Calculated properties

According to DFT-r2SCAN, a delta2-MoN(10-10) slab (top layer N, then 2 Mo) has a surface energy of 2.01 J m-2. At the r2SCAN+rVV10 level, the (10-1) surface of In3BiTe (space group P21/m) (ending in In over Te) shows a surface energy of 0.41 J m-2. At the r2SCAN+rVV10 level, a BaAu2S2(101) slab (space group I41/amd) (top layer half a layer of Au, then BaS) shows a surface energy of 0.73 J m-2. According to DFT-r2SCAN, a SrPt2Ge2(101) slab (space group P4/nmm) (top layer half a layer of Sr, then PtGe) has a surface energy of 1.01 J m-2. At the DFT-r2SCAN level, a NbAs(0001) slab (space group P-6m2) (top layer half a layer of As, then Nb) shows a surface energy of 2.48 J m-2. According to DFT-r2SCAN, an ordered Mg0.75Zn0.25O(102) slab (space group Pmmm) (top layer Mg3ZnO4, then Mg3ZnO4) has a surface energy of 1.02 J m-2. At the DFT-r2SCAN level, a GdLuO3(100) slab (space group Pnma) (top layer 2 O, then GdO) shows a surface energy of 1.31 J m-2. According to DFT-r2SCAN, a Ni5Ga3(110) slab (space group Cmmm) (top layer half a layer of NiGa, then Ni) has a surface energy of 1.84 J m-2.